DFT results

Task: estimate the PET-MAD-S 1.6 (machine-learned potential) result for Cl3FH2In2 (space group #69).
Answer: G_H 22.84 GPa, polycrystalline Young's modulus (Hill) 59.93 GPa and ω_max(Γ) of the simulation cell 1655 cm-1